NiCu3InBi in P3m1 | DFT-HSE06 | DOS within ~0.2 eV of EF 0.322 states/eV per atom